[binary-encounter-Bethe (BEB) theory on Hartree-Fock orbitals with an ωB97M-V threshold] gaseous SiF2(SH), name: difluoro(sulfanyl)silicon (remark: not checked against measurements): total electron-impact ionization cross section at 70 eV = 7.80 Å², total electron-impact ionization cross section at 100 eV = 7.77 Å², total electron-impact ionization cross section at 200 eV = 6.41 Å², total electron-impact ionization cross section at 500 eV = 3.91 Å², total electron-impact ionization cross section at 1000 eV = 2.41 Å²
[binary-encounter-Bethe (BEB) theory on Hartree-Fock orbitals with an ωB97M-V threshold] gaseous CoCl, name: cobalt monochloride (remark: not checked against measurements; its ionization threshold is unsure; Hartree-Fock's electronic state may differ from DFT's): total electron-impact ionization cross section at 70 eV = 6.58 Å², total electron-impact ionization cross section at 100 eV = 6.34 Å², total electron-impact ionization cross section at 200 eV = 5.12 Å², total electron-impact ionization cross section at 500 eV = 3.16 Å², total electron-impact ionization cross section at 1000 eV = 1.98 Å²
[binary-encounter-Bethe (BEB) theory on Hartree-Fock orbitals with an ωB97M-V threshold] gaseous RuS, name: ruthenium monosulfide (remark: not checked against measurements; Hartree-Fock's electronic state may differ from DFT's): total electron-impact ionization cross section at 70 eV = 10.1 Å², total electron-impact ionization cross section at 100 eV = 9.46 Å², total electron-impact ionization cross section at 200 eV = 7.27 Å², total electron-impact ionization cross section at 500 eV = 4.20 Å², total electron-impact ionization cross section at 1000 eV = 2.53 Å²
[binary-encounter-Bethe (BEB) theory on Hartree-Fock orbitals with an ωB97M-V threshold] gaseous SeH(NMe2), name: (dimethylamido)hydridoselenium (remark: not checked against measurements): total electron-impact ionization cross section at 70 eV = 12.0 Å², total electron-impact ionization cross section at 100 eV = 11.6 Å², total electron-impact ionization cross section at 200 eV = 9.00 Å², total electron-impact ionization cross section at 500 eV = 5.20 Å², total electron-impact ionization cross section at 1000 eV = 3.13 Å²